{"formula": "ordered Hf0.5Zr0.5O2", "sg": "No. 7", "case": "defect pair of interstitial H and a Sc-for-Hf substitution, polar orthorhombic phase, Hf and Zr in alternate (001) planes, charge +1, spin 1/2, about C1 symmetry, nucleus: O with 2 Hf at 2.02 to 2.23 Å and 1 Zr at 2.17 Å, 2.57 Å from the atom with the most spin", "xc": "HSE06", "net p spin on the atom (in its PAW sphere) [electrons]": 0.083}
{"formula": "4H-SiC", "sg": "P63mc", "case": "P on C's site next to P on Si's site, 4H polytype, charge +1, spin 1/2, on the hexagonal site of C and the quasi-cubic site of Si, about Cs symmetry, nucleus: Si with 4 C at 1.88 to 1.90 Å, 2.78 Å from the atom with the most spin", "xc": "PBEsol on HSE06 geometries", "remark": "this charge is never the stable one", "net spin on the atom (in its Voronoi cell) [electrons]": 0.041}
{"formula": "Ge(001)-2×1 surface without adsorbates", "case": "band of the twist of SiH2 bonded to C and Ge (mixed with the rock of CH3 bonded to Si; one mode per cell) at the reacting site after the step SiH3CH3(g) → SiH2CH3* + H* (at the two atoms of one dimer (bare Ge and bare Ge)), 2.6 nm² surface cell", "xc": "r²SCAN+rVV10", "remark": "the product may have lower forms", "harmonic wavenumber [cm-1]": 599, "harmonic wavenumber with D in place of H [cm-1]": 429}
{"formula": "wurtzite GaN", "sg": "P63mc", "case": "B on Ga's site next to Be on Ga's site, net spin 1 μB at charge 0 and 0 μB at charge -1", "xc": "DD-r²SCAN", "remark": "the pair isn't bound at some charges", "transition level above valence band (0/-1) [eV]": 1.26, "transition level below conduction band (0/-1) [eV]": 2.43}
{"formula": "alpha-quartz GeO2", "sg": "P3121", "case": "Al on Ge's site next to Y on Ge's site, in its lowest form at each charge", "xc": "DD-r²SCAN", "remark": "the supercell may bias an open shell's anisotropy; not checked against measurements", "lowest principal value of the elastic dipole (positive if it expands the crystal) (charge -1, Fermi level at the valence band top) [eV]": 2.6, "middle principal value of the elastic dipole (positive if it expands the crystal) (charge -1, Fermi level at the valence band top) [eV]": 5.5, "highest principal value of the elastic dipole (positive if it expands the crystal) (charge -1, Fermi level at the valence band top) [eV]": 9.1}
{"formula": "a-Si3N4 surface at coverages of 4.3 nm⁻² for NH2 and 4.3 nm⁻² for NH", "case": "etch step (*N)3Si(OH) + H2O(g) → (*N)2Si(OH)2 + *NH (H2O breaking the Si-N back bond, with a neighbouring group of the surface as the proton's relay), Si site with initial bond lengths Si-O 1.65 Å and Si-N 1.73, 1.78, 1.79 Å, breaking the 1.73 Å bond, 1.16 nm² cell", "xc": "rev-vdW-DF2//r²SCAN+rVV10", "remark": "r2SCAN+rVV10 missed its lab check on barriers; a lower path may exist; its edge-sharing tetrahedra may be unusually reactive; one patch of a glass that a learned potential made; one site of one small amorphous model; the surface is metastable, as it has a lower form", "activation barrier (from the adsorbed state) [eV]": 1.97, "transition-state energy (relative to the separated reactants) [eV]": 1.17, "reverse barrier [eV]": 1.40}
{"formula": "interstitial F at the coherent interface of C54 TiSi2(001) with O-terminated α-quartz SiO2(0001)", "case": "1 solute per 0.59 nm², 1:1 surface-cell coincidence, twist 0.1°, SiO2 strain -2.9% and -3.4%, axes set so that a < b < c", "xc": "RPBE", "remark": "the same calculation in r2SCAN missed its lab check; an idealized interface, with no sites tried inside the SiO2; the fracture surfaces are metastable; the host has moments that may be an artifact; the conductor would break within itself first; the bare oxygen-rich face may have a lower form", "Rice-Wang change in the work of separation per solute atom (negative if embrittling) (solute on the TiSi2 fracture surface) [eV]": -1.88}
{"formula": "Si–Si bond scission by OH⁻ in water for the silicon model cluster Si(OH)3–SiF3", "case": "with 3 extra explicit water molecules and 1 M etchant, via an associative route", "xc": "LC-ωPBE-D3(BJ)/SMD//B3LYP-D4", "remark": "this method missed its lab check", "Gibbs energy of the reactant complex relative to the separated reactants (25 °C) [kJ/mol]": -27.7, "Gibbs energy of the first transition state relative to the separated reactants (Si-O forms and 2 H transfers, 25 °C) [kJ/mol]": 27.7, "Gibbs energy of the first intermediate relative to the separated reactants (adduct, 25 °C) [kJ/mol]": -25.5, "Gibbs energy of the second transition state relative to the separated reactants (Si-Si breaks, 25 °C) [kJ/mol]": -2.0, "Gibbs energy of the second intermediate relative to the separated reactants (with the bond broken and a new group on the center, 25 °C) [kJ/mol]": -47.7, "Gibbs energy of the third intermediate relative to the separated reactants (with the bond broken and a new group on the center, 25 °C) [kJ/mol]": 14.4}
{"formula": "a-GeSe2", "case": "reaction Se-Se + HBr → Se-Br + H-Se of one molecule with one Se-Se bond, at one 2.34 Å bond picked for a low transition state and for a low product, with the attacked Se bonded to 1 Se and 1 Ge, and the leaving Se to 1 Se and 1 Ge at an angle of 101° to the bond, with the molecule beside it, before it reacts", "xc": "r²SCAN+rVV10", "remark": "a learned potential made the glass", "Bader charge of the attacked Se [e]": -0.21, "Bader charge of the leaving Se [e]": -0.22, "Bader charge of the molecule's Br [e]": -0.28, "Bader charge of the transferred H [e]": 0.18}
{"formula": "6-cation-layer CeO2(100) slab (fluorite, Fm-3m) in vacuum", "case": "substitutional NH on O sites, 1 per side per 29 Å² cell", "xc": "HSE06 on r²SCAN+rVV10 geometries", "remark": "not checked against measurements", "surface energy (mean of both faces, relative to the crystal and free NH3 and H2O at 0 K) [J/m²]": 2.20, "energy relative to the bulk cubic (fluorite, Fm-3m) phase and free NH3 and H2O at 0 K [meV per cation]": 672.7, "energy change from the bare film (per O replaced by NH, taking up NH3 and giving off H2O, negative if favorable) [eV]": 1.219}
{"formula": "a-InGaO (In:Ga = 2:1)", "case": "Ga atom (bonded to 5 O; 3.96 Å from the defect) at an O vacancy holding two H (charge 0; as two H on metals; the missing O was bonded to 2 In and 2 Ga; nearest metals In at 1.9 Å, Ga at 2.1 Å, In at 2.1 Å, Ga at 2.9 Å and Ga at 3.4 Å)", "xc": "LAK on r²SCAN geometries", "remark": "such values missed their lab check; a learned potential made the glass; includes a lasting rearrangement of the glass", "quadrupole coupling C_Q of ⁷¹Ga [MHz]": -12.5}
{"formula": "bare (-111) surface of monoclinic HfO2", "case": "As atom (bonded to 3 H, and to Hf of the surface) of intact adsorbed AsH3, surface coverage 0.76 nm⁻²", "xc": "r²SCAN ΔSCF on r²SCAN+rVV10 geometries", "remark": "its lab check passed, but had no case like this; its calibration, in a metal, may not carry over", "core-level As 3d5/2 binding energy (from the vacuum level of the adsorbate-free surface, calibrated to one measured line) [eV]": 48.55}